Si: the Si(001) surface with 1 B, 1 Cl and 4 H added, structure 96839f | PBEsol | energy change from the start: -4.02 eV
HfO2: polar orthorhombic HfO2 with 1 F, 1 Si and 1 H added, and 1 Hf removed, in charge state +2, structure 1f2b7e | PBEsol | energy change from the start: -0.93 eV
SiC: 4H-SiC with 1 C, 1 N and 1 O added, and 2 Si removed, structure 4d6391 | PBEsol | energy change from the start: -0.54 eV
SiO2: α-quartz with 2 C, 1 N and 1 H added, and 2 Si removed, structure 61edd9 | r2SCAN | energy change from the start: -0.24 eV
Al2O3: α-Al2O3 with 1 Hf and 1 Mg added, and 3 Al removed, in charge state −1, structure e86e13 | PBEsol | energy change from the start: 0.20 eV